gas-phase reaction of Al(N(CH₃)₂)3 with atomic oxygen to form Al(CH₃NCH₂)(N(CH₃)₂)2 and OH | transition-state theory with Eckart tunneling on ωB97M-V//ωB97X-D3(BJ) (remark: in ωB97M-V at 300 °C it's limited by collisions, so only an upper bound; overstated, as the saddle lies below the reactants; the pair may be trapped as a complex) | log10 of the rate constant in cm³ molecule⁻¹ s⁻¹ (100 °C, high-pressure limit): -9.2 | log10 of the rate constant in cm³ molecule⁻¹ s⁻¹ (200 °C, high-pressure limit): -9.2 | log10 of the rate constant in cm³ molecule⁻¹ s⁻¹ (300 °C, high-pressure limit): -9.1 | log10 of the rate constant in cm³ molecule⁻¹ s⁻¹ (400 °C, high-pressure limit): -9.1
gas-phase ligand exchange Ir(cod)Cp + Al(CH3)3 → Ir(CH3)(cod) + Al(CH3)2Cp, cod: 1,5-cyclooctadiene | transition-state theory with Eckart tunneling on ωB97M-V//ωB97X-D3(BJ) (remark: not checked against measurements; in ωB97M-V at 300 °C it's limited by the products' separation, so only an upper bound; part of the path wasn't followed, so the barrier may be higher) | log10 of the rate constant in cm³ molecule⁻¹ s⁻¹ (100 °C, high-pressure limit): -33.9 | log10 of the rate constant in cm³ molecule⁻¹ s⁻¹ (200 °C, high-pressure limit): -28.4 | log10 of the rate constant in cm³ molecule⁻¹ s⁻¹ (300 °C, high-pressure limit): -24.9 | log10 of the rate constant in cm³ molecule⁻¹ s⁻¹ (400 °C, high-pressure limit): -22.4
the gas-phase reaction Hf(N(CH3)2)3Cp + SiH(NH2)3 → HfH(N(CH3)2)3 + Si(NH2)3(cyclo[CHCHCHCHCH]), second reactant: a molecular model of a hydride on nitride; surface modeled: silicon nitride | transition-state theory with Eckart tunneling on ωB97M-V//ωB97X-D3(BJ) (remark: not checked against measurements; another of the model's groups binds in the highest saddle, which may lie too low) | log10 of the rate constant in cm³ molecule⁻¹ s⁻¹ (100 °C, high-pressure limit): -35.4 | log10 of the rate constant in cm³ molecule⁻¹ s⁻¹ (200 °C, high-pressure limit): -31.6 | log10 of the rate constant in cm³ molecule⁻¹ s⁻¹ (300 °C, high-pressure limit): -29.0 | log10 of the rate constant in cm³ molecule⁻¹ s⁻¹ (400 °C, high-pressure limit): -27.2
gas-phase ligand-exchange reaction MoH(O)₂Br + SiH₄ → MoH₂(O)₂ + SiH₃Br | transition-state theory with Eckart tunneling on PBE0-D3(BJ)//ωB97X-D3(BJ) (remark: not checked against measurements) | log10 of the rate constant in cm³ molecule⁻¹ s⁻¹ (100 °C, high-pressure limit): -23.9 | log10 of the rate constant in cm³ molecule⁻¹ s⁻¹ (200 °C, high-pressure limit): -21.6 | log10 of the rate constant in cm³ molecule⁻¹ s⁻¹ (300 °C, high-pressure limit): -20.2 | log10 of the rate constant in cm³ molecule⁻¹ s⁻¹ (400 °C, high-pressure limit): -19.1
gas-phase silylation reaction RhCl(PF₃)₂ + SiHCl₃ → Rh(SiCl₃)(PF₃)₂ + HCl | transition-state theory with Eckart tunneling on ωB97M-V//ωB97X-D3(BJ) (remark: not checked against measurements; overstated, as the saddle lies below the reactants) | log10 of the rate constant in cm³ molecule⁻¹ s⁻¹ (100 °C, high-pressure limit): -14.8 | log10 of the rate constant in cm³ molecule⁻¹ s⁻¹ (200 °C, high-pressure limit): -14.9 | log10 of the rate constant in cm³ molecule⁻¹ s⁻¹ (300 °C, high-pressure limit): -14.9 | log10 of the rate constant in cm³ molecule⁻¹ s⁻¹ (400 °C, high-pressure limit): -14.9
gas-phase reaction between MoOCl₄ and HBr yielding the addition product Mo(OH)BrCl₄ | transition-state theory with Eckart tunneling on r2SCAN-D4//ωB97X-D3(BJ) (remark: not checked against measurements; may be far slower at low pressure) | log10 of the rate constant in cm³ molecule⁻¹ s⁻¹ (100 °C, high-pressure limit): -24.5 | log10 of the rate constant in cm³ molecule⁻¹ s⁻¹ (200 °C, high-pressure limit): -22.2 | log10 of the rate constant in cm³ molecule⁻¹ s⁻¹ (300 °C, high-pressure limit): -20.7 | log10 of the rate constant in cm³ molecule⁻¹ s⁻¹ (400 °C, high-pressure limit): -19.5
gas-phase oxidative addition of H₂S to Rh(Me-amd)(CO) to give RhH(Me-amd)(SH)(CO), Me-amd: N,N'-dimethylacetamidinate | transition-state theory with Eckart tunneling on PBE0-D3(BJ)//ωB97X-D3(BJ) (remark: the same calculation in ωB97M-V missed its lab check on rates; in ωB97M-V at 300 °C it's limited by collisions, so only an upper bound; overstated, as the saddle lies below the reactants; may be far slower at low pressure) | log10 of the rate constant in cm³ molecule⁻¹ s⁻¹ (100 °C, high-pressure limit): -9.4 | log10 of the rate constant in cm³ molecule⁻¹ s⁻¹ (200 °C, high-pressure limit): -9.3 | log10 of the rate constant in cm³ molecule⁻¹ s⁻¹ (300 °C, high-pressure limit): -9.3 | log10 of the rate constant in cm³ molecule⁻¹ s⁻¹ (400 °C, high-pressure limit): -9.3
gas-phase ligand-exchange reaction PtF₆ + SiH₂Cl₂ → PtClF₅ + SiH₂ClF | transition-state theory with Eckart tunneling on r2SCAN-D4//ωB97X-D3(BJ) (remark: not checked against measurements; in ωB97M-V at 300 °C it's limited by collisions, so only an upper bound; a lower saddle may exist; overstated, as the saddle lies below the reactants; strong spin-orbit coupling is left out) | log10 of the rate constant in cm³ molecule⁻¹ s⁻¹ (100 °C, high-pressure limit): -13.9 | log10 of the rate constant in cm³ molecule⁻¹ s⁻¹ (200 °C, high-pressure limit): -13.8 | log10 of the rate constant in cm³ molecule⁻¹ s⁻¹ (300 °C, high-pressure limit): -13.7 | log10 of the rate constant in cm³ molecule⁻¹ s⁻¹ (400 °C, high-pressure limit): -13.7
homogeneous gas-phase protolytic reaction between BCl(NH₂)₂ and NH₃ producing B(NH₂)₃ and HCl | transition-state theory with Eckart tunneling on PW6B95-D3(BJ)//ωB97X-D3(BJ) (remark: the same calculation in ωB97M-V missed its lab check on rates) | log10 of the rate constant in cm³ molecule⁻¹ s⁻¹ (100 °C, high-pressure limit): -20.2 | log10 of the rate constant in cm³ molecule⁻¹ s⁻¹ (200 °C, high-pressure limit): -18.8 | log10 of the rate constant in cm³ molecule⁻¹ s⁻¹ (300 °C, high-pressure limit): -17.8 | log10 of the rate constant in cm³ molecule⁻¹ s⁻¹ (400 °C, high-pressure limit): -17.1